Computed values

Task: estimate the DD-RSH-CAM + a hydrogenic model with r2SCAN's band mass result for a K_Ge center in Ge4 S3 Se1 (#2) (ordered compound, not a random alloy, Wyckoff site 2i, 3 × S at d_avg = 2.44 Å) (remark: this method missed its lab check).
Answer: charge-state transition level (0/−) referenced to the VBM 0.04 eV and charge-state transition level (0/−) under the CBM 1.53 eV